We ran detailed balance with unit sticking on rev-vdW-DF2 on Al(N(CH3)2)2Cl adsorbed on the Al/Ru-terminated RuAl(110) surface (remark: this method missed its lab check on binding energies) and found that its desorption rate constant at 200 °C, log10(k/s⁻¹) is -11.2, its desorption rate constant at 300 °C, log10(k/s⁻¹) is -5.8 and its desorption rate constant at 400 °C, log10(k/s⁻¹) is -2.1.

We ran detailed balance with unit sticking on rev-vdW-DF2 on Al(iPr-amd)I2 adsorbed on Al/Cu-terminated η2-CuAl(001) (axes b < c < a) (iPr-amd: N,N'-diisopropylacetamidinate) (remark: this method missed its lab check on binding energies; some starts fell apart, so it may be short-lived) and found that its desorption rate constant at 200 °C, log10(k/s⁻¹) is -0.5, its desorption rate constant at 300 °C, log10(k/s⁻¹) is 3.0 and its desorption rate constant at 400 °C, log10(k/s⁻¹) is 5.4.

When CH3F/CoSi2(110) with mixed Co/Si termination is calculated with detailed balance with unit sticking on r2SCAN+rVV10//rev-vdW-DF2 (remark: the same calculation in rev-vdW-DF2 missed its lab check on binding energies), the desorption rate constant at 200 °C, log10(k/s⁻¹) is 11.0, the desorption rate constant at 300 °C, log10(k/s⁻¹) is 11.5 and the desorption rate constant at 400 °C, log10(k/s⁻¹) is 11.8.

When Al(N(CH3)2)F2 adsorbed on Al-terminated D023-ZrAl3(110) is calculated with detailed balance with unit sticking on r2SCAN+rVV10//rev-vdW-DF2 (remark: the same calculation in rev-vdW-DF2 missed its lab check on binding energies), the desorption rate constant at 200 °C, log10(k/s⁻¹) is -12.1, the desorption rate constant at 300 °C, log10(k/s⁻¹) is -6.8 and the desorption rate constant at 400 °C, log10(k/s⁻¹) is -3.1.

When Al(dmap)I2 adsorbed on Al/Cu-terminated θ-CuAl2(101) (dmap: 1-dimethylamino-2-propoxide) is calculated with detailed balance with unit sticking on optB88-vdW//rev-vdW-DF2 (remark: the same calculation in rev-vdW-DF2 missed its lab check on binding energies; some starts fell apart, so it may be short-lived), the desorption rate constant at 200 °C, log10(k/s⁻¹) is 2.0, the desorption rate constant at 300 °C, log10(k/s⁻¹) is 4.8 and the desorption rate constant at 400 °C, log10(k/s⁻¹) is 6.7.

We ran detailed balance with unit sticking on rev-vdW-DF2 on O2 adspecies on the Al termination of Ni2Al3(10-11) (remark: this method missed its lab check on binding energies; some starts fell apart, so it may be short-lived) and found that its desorption rate constant at 200 °C, log10(k/s⁻¹) is -25.1, its desorption rate constant at 300 °C, log10(k/s⁻¹) is -17.8 and its desorption rate constant at 400 °C, log10(k/s⁻¹) is -12.8.

When Pt(PF3)4 adsorbed on Pt(111) is calculated with detailed balance with unit sticking on r2SCAN+rVV10//rev-vdW-DF2 (remark: the same calculation in rev-vdW-DF2 missed its lab check on binding energies), the desorption rate constant at 200 °C, log10(k/s⁻¹) is 8.9, the desorption rate constant at 300 °C, log10(k/s⁻¹) is 10.3 and the desorption rate constant at 400 °C, log10(k/s⁻¹) is 11.2.

When the CH3CH2CH2N(CH3)CH3 adsorbate on a Ni/Si-terminated NiSi(010) slab (bulk axes b < a < c) is calculated with detailed balance with unit sticking on optB88-vdW//rev-vdW-DF2 (remark: the same calculation in rev-vdW-DF2 missed its lab check on binding energies), the desorption rate constant at 200 °C, log10(k/s⁻¹) is 4.6, the desorption rate constant at 300 °C, log10(k/s⁻¹) is 6.9 and the desorption rate constant at 400 °C, log10(k/s⁻¹) is 8.5.

When AlH2F adsorbed on Al-terminated NiAl(100) is calculated with detailed balance with unit sticking on optB88-vdW//rev-vdW-DF2 (remark: the same calculation in rev-vdW-DF2 missed its lab check on binding energies), the desorption rate constant at 200 °C, log10(k/s⁻¹) is -9.7, the desorption rate constant at 300 °C, log10(k/s⁻¹) is -5.1 and the desorption rate constant at 400 °C, log10(k/s⁻¹) is -1.9.

We ran detailed balance with unit sticking on RPBE//rev-vdW-DF2 on TiCl4/Ti5Si3(0001) with mixed Si/Ti termination (remark: the same calculation in rev-vdW-DF2 missed its lab check on binding energies; the program warned about an electronic state) and found that its desorption rate constant at 200 °C, log10(k/s⁻¹) is 3.1, its desorption rate constant at 300 °C, log10(k/s⁻¹) is 5.5 and its desorption rate constant at 400 °C, log10(k/s⁻¹) is 7.1.

We ran detailed balance with unit sticking on rev-vdW-DF2 on Ir(100) with adsorbed cyclo-CH2CH2CH2CH2CH2CH2 (remark: this method missed its lab check on binding energies) and found that its desorption rate constant at 200 °C, log10(k/s⁻¹) is 7.4, its desorption rate constant at 300 °C, log10(k/s⁻¹) is 8.8 and its desorption rate constant at 400 °C, log10(k/s⁻¹) is 9.7.

When adsorbed NiCl2 on Ni(111) is calculated with detailed balance with unit sticking on RPBE//rev-vdW-DF2 (remark: the same calculation in rev-vdW-DF2 missed its lab check on binding energies), the desorption rate constant at 200 °C, log10(k/s⁻¹) is -2.2, the desorption rate constant at 300 °C, log10(k/s⁻¹) is 1.1 and the desorption rate constant at 400 °C, log10(k/s⁻¹) is 3.3.

When SiF4 adsorbed on Si-terminated Mo5Si3(110) is calculated with detailed balance with unit sticking on optB88-vdW//rev-vdW-DF2 (remark: the same calculation in rev-vdW-DF2 missed its lab check on binding energies), the desorption rate constant at 200 °C, log10(k/s⁻¹) is 12.1, the desorption rate constant at 300 °C, log10(k/s⁻¹) is 12.4 and the desorption rate constant at 400 °C, log10(k/s⁻¹) is 12.7.

We ran detailed balance with unit sticking on optB88-vdW//rev-vdW-DF2 on Al-terminated Al3Ta(110) with adsorbed Al(N(CH3)2)2(CH3) (remark: the same calculation in rev-vdW-DF2 missed its lab check on binding energies) and found that its desorption rate constant at 400 °C, log10(k/s⁻¹) is -0.8.

When adsorbed CH2CO on Rh(100) is calculated with detailed balance with unit sticking on rev-vdW-DF2 (remark: this method missed its lab check on binding energies), the desorption rate constant at 200 °C, log10(k/s⁻¹) is -5.3, the desorption rate constant at 300 °C, log10(k/s⁻¹) is -1.2 and the desorption rate constant at 400 °C, log10(k/s⁻¹) is 1.6.

When Ti(CH3)2Cp2 adsorbed on Si/Ti-terminated C54-TiSi2(131) (axes a < b < c) is calculated with detailed balance with unit sticking on r2SCAN+rVV10//rev-vdW-DF2 (remark: the same calculation in rev-vdW-DF2 missed its lab check on binding energies), the desorption rate constant at 200 °C, log10(k/s⁻¹) is -2.7, the desorption rate constant at 300 °C, log10(k/s⁻¹) is 0.9 and the desorption rate constant at 400 °C, log10(k/s⁻¹) is 3.4.